First-principles data

Crystal	Symmetry	Functional	E(VB) − E(VB−1) [eV]
C12H14I6N2	P-1	r2SCAN+rVV10	0.13